Computed values

HfZrS2Se2 (space group No. 12), 2D sheet, layer number N = 1 / MACE-MPA-0+D3(BJ) (machine-learned potential) / cleavage energy E_cl: 0.5 J m-2
BiSb3Se4Te2 (space group No. 6), 2D sheet, layer number N = 1 / PBE+D3(BJ) / cleavage energy E_cl: 0.4 J m-2
HfSn2SSe5 (space group Cm), sheet, 2 layers / SevenNet-l3i5+D3(BJ) (machine-learned potential) / cleavage energy E_cl: 0.4 J m-2
LaNbN2Cl2 (space group No. 160), 2D sheet, 2L / PET-OMat-S+D3(BJ) (machine-learned potential) / cleavage energy E_cl: 0.3 J m-2